First-principles data

compound & symmetry & system & method & result \\
\hline
Pb$_x$In$_{1-x}$Te (x = 0.733) & Fm$\bar{3}$m & chemically disordered alloy & r²SCAN+rVV10 & average first-neighbour Pb–Te interatomic distance 3.23 Å; average first-neighbour In–Te interatomic distance 3.15 Å \\
Ca$_x$Sr$_{1-x}$MoO$_4$ (x = 0.25) & I4$_1$/a & chemically disordered alloy & r²SCAN & average first-neighbour Ca–O interatomic distance 2.50 Å; average first-neighbour Sr–O interatomic distance 2.58 Å \\
Te$_{1-x}$S$_x$ (x = 0.253) & P3$_1$21 & chemically disordered alloy & r²SCAN+rVV10 & average NN distance d(Te–Te) 2.83 Å; average first-neighbour Te–S interatomic distance 2.50 Å; average NN distance d(S–S) 2.07 Å \\
Cu$_2$Cd$_{0.25}$Mn$_{0.75}$SiS$_4$ & Pmn2$_1$ & chemically disordered alloy & r²SCAN & average first-neighbour Cd–S interatomic distance 2.53 Å; average first-neighbour Mn–S interatomic distance 2.43 Å \\
V0.5La0.5Pd3 & Pm-3m & random alloy & r²SCAN & average first-neighbour V–Pd interatomic distance 2.80 Å; average first-neighbour La–Pd interatomic distance 2.93 Å \\
NiTaSbO$_6$ & P4$_2$/mnm & chemically disordered alloy & r²SCAN+U & average first-neighbour Ta–O interatomic distance 1.99 Å; average first-neighbour Sb–O interatomic distance 1.99 Å \\
Cd0.625Fe0.375Se & P63mc & random alloy & r²SCAN+rVV10 & average first-neighbour Cd–Se interatomic distance 2.64 Å; average first-neighbour Fe–Se interatomic distance 2.46 Å \\
Mn$_x$Fe$_{1-x}$Sn$_2$ (x = 0.25) & I4/mcm & chemically disordered alloy & r²SCAN & average NN distance d(Mn–Mn) 2.74 Å; average first-neighbour Mn–Fe interatomic distance 2.70 Å; average first-neighbour Mn–Sn interatomic distance 2.84 Å; average NN distance d(Fe–Fe) 2.65 Å; average first-neighbour Fe–Sn interatomic distance 2.81 Å \\
CuRh$_2$SSe$_3$ & Fd$\bar{3}$m & chemically disordered alloy & r²SCAN & average first-neighbour Cu–S interatomic distance 2.27 Å; average first-neighbour Cu–Se interatomic distance 2.39 Å; average first-neighbour Rh–S interatomic distance 2.39 Å; average first-neighbour Rh–Se interatomic distance 2.48 Å \\
Hg$_x$Mg$_{1-x}$S (x = 0.255) & F$\bar{4}$3m & chemically disordered alloy & r²SCAN+rVV10 & average first-neighbour Hg–S interatomic distance 2.55 Å; average first-neighbour Mg–S interatomic distance 2.44 Å \\
Zn$_2$MoO$_4$(Se$_{0.2}$Te$_{0.8}$O$_3$) & P2$_1$ & chemically disordered alloy & r²SCAN & average first-neighbour Se–O interatomic distance 1.72 Å; average first-neighbour Te–O interatomic distance 1.89 Å \\
Nb$_x$Ta$_{1-x}$S$_3$ (x = 0.222) & P2$_1$/m & chemically disordered alloy & r²SCAN+rVV10 & average first-neighbour Nb–S interatomic distance 2.56 Å; average first-neighbour Ta–S interatomic distance 2.54 Å \\
(In$_x$La$_{1-x}$)$_2$O$_3$ (x = 0.625) & Ia$\bar{3}$ & chemically disordered alloy & r²SCAN & average first-neighbour In–O interatomic distance 2.22 Å; average first-neighbour La–O interatomic distance 2.41 Å \\
LaV$_x$Pd$_{1-x}$O$_3$ (x = 0.75) & P2$_1$/c & chemically disordered alloy & r²SCAN+U & average first-neighbour V–O interatomic distance 2.00 Å; average first-neighbour Pd–O interatomic distance 2.19 Å \\
Sn0.967C0.033 & Fd-3m & random alloy & r²SCAN & average NN distance d(Sn–Sn) 2.84 Å; average first-neighbour Sn–C interatomic distance 2.31 Å \\
Al$_x$Mo$_{1-x}$P (x = 0.875) & F$\bar{4}$3m & chemically disordered alloy & r²SCAN & average first-neighbour Al–P interatomic distance 2.37 Å; average first-neighbour Mo–P interatomic distance 2.43 Å \\
LaCu$_x$Rh$_{1-x}$Ge$_2$ (x = 0.25) & Cmcm & chemically disordered alloy & r²SCAN & average first-neighbour Cu–Ge interatomic distance 2.48 Å; average first-neighbour Rh–Ge interatomic distance 2.48 Å \\
VAl$_{2.25}$Pt$_{0.75}$ & I4/mmm & chemically disordered alloy & r²SCAN & average first-neighbour V–Al interatomic distance 2.74 Å; average first-neighbour V–Pt interatomic distance 2.78 Å; average NN distance d(Al–Al) 2.78 Å; average first-neighbour Al–Pt interatomic distance 2.70 Å; average NN distance d(Pt–Pt) 2.87 Å \\
LuV$_x$Cr$_{1-x}$O$_3$ (x = 0.25) & Pnma & chemically disordered alloy & r²SCAN+U & average first-neighbour V–O interatomic distance 2.01 Å; average first-neighbour Cr–O interatomic distance 1.99 Å \\
Zn(V$_x$Al$_{1-x}$)$_2$O$_4$ (x = 0.25) & I4$_1$/amd & chemically disordered alloy & r²SCAN+U & average first-neighbour V–O interatomic distance 2.01 Å; average first-neighbour Al–O interatomic distance 1.92 Å \\
Ga$_x$B$_{1-x}$N (x = 0.969) & F$\bar{4}$3m & chemically disordered alloy & r²SCAN & average first-neighbour Ga–N interatomic distance 1.95 Å; average first-neighbour B–N interatomic distance 1.66 Å \\
(Ag$_x$Cu$_{1-x}$)$_2$CdSiS$_4$ (x = 0.625) & Pmn2$_1$ & chemically disordered alloy & r²SCAN & average first-neighbour Ag–S interatomic distance 2.53 Å; average first-neighbour Cu–S interatomic distance 2.33 Å \\
AlN$_{1-x}$As$_x$ (x = 0.067) & P6$_3$mc & chemically disordered alloy & r²SCAN & average first-neighbour Al–N interatomic distance 1.91 Å; average first-neighbour Al–As interatomic distance 2.27 Å \\
Cu$_2$ZnSn$_{0.875}$Ge$_{0.125}$S$_4$ & I$\bar{4}$ & chemically disordered alloy & r²SCAN & average first-neighbour Sn–S interatomic distance 2.44 Å; average first-neighbour Ge–S interatomic distance 2.27 Å \\